Computed values

rev-vdW-DF2 run on TaNb12Sb3 (Pmmm), Ti substituting for Nb (site 3 of 5), 4.17% Ti finished: DOS within ~0.4 eV of EF = 0.818 states/eV per atom
r2SCAN-L run on 4Hb-TaS₂ (No. 194), Pd_Ta (site 1 of 2), 1/12 substitution finished: DOS within ~0.4 eV of EF = 0.518 states/eV per atom
HSE06 run on cubic ScIrCoSn (No. 216), (110) slab, film thickness 8.9 Å finished: net magnetic moment μ = 0.3 μ_B/atom
optPBE-vdW run on SrMgPd5P2 (P4/mmm) finished: DOS within ~0.4 eV of EF = 0.353 states/eV per atom
HSE06 run on rhombohedral Sc₄Ag₂CuAl (No. 166), Mg_Ag, 1/8 substitution finished: substitutional energy = 0.5 eV
MACE-MPA-0 (machine-learned potential) run on trigonal BaSr₂Fe₂SnO₉ (No. 164) finished: cell volume per atom = 13 Å^3/atom
r²SCAN run on trigonal Mo₂CoNi₂Si₄ (No. 164), (10-10) slab, film thickness 9.8 Å finished: DOS within ~0.2 eV of EF = 0.645 states/eV per atom
SCAN+rVV10 run on In3Ga2AlN6 (R3), Cd substituting for Ga (site 1 of 2), 1 in 4 (remark: doubtful: the moment doesn't fit the electron count, so bands are partly filled on this k-mesh) finished: total spin magnetic moment of the cell = 0.749 μB, largest local magnetic moment (spin contribution) = 0.107 μB
SevenNet-0 (machine-learned potential) run on orthorhombic SnB₄O₇ (No. 31), Ga_B (site 1 of 2), 1/16 substitution finished: substitutional energy = 2.4 eV
HSE06 run on rhombohedral Au₅Sn (No. 155), Ca_Sn, 1/4 substitution (remark: doubtful) finished: substitutional energy = -1.6 eV
PET-MAD-S 1.6 (machine-learned potential) run on rhombohedral Pd₂AuSn₄ (No. 166), neutral V_Sn (6-fold site), 28 atoms per supercell, pure elements as reference finished: formation energy = 1.4 eV
r2SCAN+rVV10 run on Al2S3, Zn substituting for Al (6-fold site) in a sheet, 1 in 8 (remark: doubtful) finished: EA = 6.7 eV
HSE06 run on trigonal La₃RhAg₂In₃ (No. 157), Zn_In, 1/9 substitution finished: substitutional energy = 0.7 eV
HSE06 run on hexagonal Sc₂SeS (No. 194), (11-20) slab, film thickness 7.3 Å finished: E_vac − EF = 3.0 eV
HSE06 run on trigonal Fe₅Ge (No. 164), (11-20) slab, film thickness 4.0 Å finished: E_vac − EF = 4.5 eV
HSE06 run on TiHg, (101)-oriented slab, thickness t ≈ 14 Å finished: DOS within ~0.2 eV of EF = 0.433 states/eV per atom, spin polarization ratio near the Fermi energy = 0.15 %, largest local magnetic moment (spin contribution) = 1.408 μB
PBEsol run on tetragonal TiCo₂Al₂ (No. 139), neutral Hᵢ, 25 atoms per supercell, pure elements as reference finished: formation energy = -0.3 eV
HSE06 run on monoclinic Ta₁₀W (No. 12), (100) slab, film thickness 11.7 Å finished: E_vac − EF = 3.6 eV
r²SCAN run on hexagonal NaO (No. 194), neutral V_Na (site 2 of 2), supercell size: 32 atoms finished: average outward breathing displacement of the defect's nearest neighbours = 0.031 Å, maximum host-atom displacement = 0.128 Å
TM run on fluorite-type PtSn2 (Fm-3m) finished: DOS within ~0.4 eV of EF = 0.376 states/eV per atom
HISS run on trigonal ZrIrAs (No. 157), neutral V_As (next to 3 Ir and 6 Zr), supercell size: 27 atoms finished: DOS within ~0.4 eV of EF = 0.361 states/eV per atom
WC run on rhombohedral Sc₄Ru₂NiGa (No. 166), neutral Sc_Ni, supercell size: 32 atoms finished: DOS within ~0.4 eV of EF = 0.668 states/eV per atom
rVV10 run on monoclinic LiMgCl₂Br (No. 11), (010) slab, film thickness 11.3 Å finished: EA = 2.7 eV
PBEsol run on tetragonal KTlSe₂ (No. 140) finished: c44 = 7.84 GPa, νH = 0.269, vL (polycrystal) = 2.520 km s⁻¹, transverse sound velocity vt of the polycrystalline aggregate = 1.416 km s⁻¹, Debye characteristic temperature from elastic data = 153.7 K